crystal	system	method	remark	saddle-point energy relative to the initial site, ZPE not included [eV]
outward diffusion of F at the Si-terminated hexagonal MoSi2(10-11) surface	F coverage 5.6 nm⁻² (4 per cell), least strongly bound atom, lowest-energy site at depth 2.15–4.3 Å → lowest-energy subsurface site at depth ≤ 2.15 Å, others stay on the surface	rev-vdW-DF2	not checked against measurements; metastable, as a structure with a displaced host atom lies lower; the saddle leads to a state with a displaced host atom; not the effective barrier, as the route passes a lower minimum that would trap the atom	0.16
inward diffusion of O at the Ni/Si-terminated NiSi(010) surface	axes b < a < c, the most weakly bound atom of an adsorbed layer of 5.2 O atoms/nm² (3 per cell), with the others left on the surface, from its most stable site up to 2.15 Å deep to that 2.15 to 4.3 Å deep	BEEF-vdW on rescaled rev-vdW-DF2 geometries	not checked against measurements; a whole plane shifted sideways, so it may depend on the slab's size; metastable, as a structure with a displaced host atom lies lower; the saddle leads to a state with a displaced host atom; not the effective barrier, as the route passes a lower minimum that would trap the atom	1.74